| compound | symmetry | system | theory | remark | result |
|---|---|---|---|---|---|
| RuTi2 | No. 139 | Ta on the Ti site, 1 of 18 replaced | HSE06 | - | density of states within about 0.4 eV of the Fermi level 0.687 states/eV per atom |
| Cs2F6NaW | No. 225 | - | PBEsol | doubtful: the average over energy may be far from the value at the Fermi level itself, and can even change the other way | density of states within about 0.4 eV of the Fermi level 0.835 states/eV per atom |
| La2AgZn4Ge3 | C222 | Al substituting for Ge (4-fold site), 1 in 9 | r2SCAN | - | density of states within about 0.4 eV of the Fermi level 0.285 states/eV per atom |
| BPt2Rh | No. 59 | - | r2SCAN+SOC | - | density of states within about 0.4 eV of the Fermi level 0.640 states/eV per atom |
| Al2NiTi | No. 123 | - | vdW-DF3-opt2 | - | density of states within about 0.4 eV of the Fermi level 0.565 states/eV per atom |
| δ′-Ti2N | I41/amd | Si substituting for Ti, 1 in 20 | PBEsol | - | density of states within about 0.4 eV of the Fermi level 0.484 states/eV per atom |
| AlRuZr | No. 157 | Sn on the Al site, 1 of 9 replaced | optB88-vdW | - | density of states within about 0.4 eV of the Fermi level 0.674 states/eV per atom |
| NiPdSrZn | No. 160 | - | r2SCAN+rVV10 | - | density of states within about 0.4 eV of the Fermi level 0.477 states/eV per atom |
| Al2Ca3Tl4 | No. 12 | - | r2SCAN+rVV10 | - | density of states within about 0.4 eV of the Fermi level 0.364 states/eV per atom |
| Ga3La2Pd4Si | No. 21 | neutral Ga vacancy (5-fold site), cell size N_atoms = 30 | HSE06 | - | density of states within about 0.4 eV of the Fermi level 0.423 states/eV per atom |
| HfZrCS | P-6m2 | Se substituting for S (next to 6 Hf), 1 in 8 | PBEsol | - | density of states within about 0.4 eV of the Fermi level 0.210 states/eV per atom |
| cubic perovskite FeO3Sr | No. 221 | Co on the Fe site, 1 of 8 replaced | vdW-DF2 | - | density of states within about 0.4 eV of the Fermi level 0.318 states/eV per atom; spin polarisation near the Fermi level -37.18 %; largest spin moment on one atom 2.735 μB |